Calculated properties

HSE06 run on α-GaN, fluorine-boron pair (F_i–B_Ga), q = 0, S = 1/2, approximate Cs symmetry finished: total spin population on the B atoms = 0.01 electrons, total spin population on the F atoms = 0.06 electrons, total spin population on the Ga atoms = 0.01 electrons, total spin population on the N atoms = 0.92 electrons
PBEsol on HSE06 geometries run on c-BN, hydrogen-vacancy pair (H_i–V_B), charge state +1, total spin 3/2, approximate point group C3v (remark: a state with opposed spins is lower; not HSE06's ground state; not a gapped ground state in this method) finished: total spin population on the B atoms = 0.09 electrons, total spin population on the H atoms = 0.05 electrons, total spin population on the N atoms = 2.86 electrons
HSE06 run on C (Fd-3m, cubic), oxygen-boron pair (O_C–B_C), q = 0, S = 1/2, approximate Cs symmetry finished: total spin population on the B atoms = 0.00 electrons, total spin population on the C atoms = 0.91 electrons, total spin population on the O atoms = 0.09 electrons